Calculated properties

At the HSE06 hybrid DFT level, BiIn2S4 (Imma) shows a calculated band gap with spin-orbit coupling of 0.00 eV. At the r2SCAN meta-GGA level, Fe4Zr3Si4 (Immm) shows a largest spin moment within a sphere of 2.22 μB and a best other order less best altermagnet of -136 meV per magnetic atom.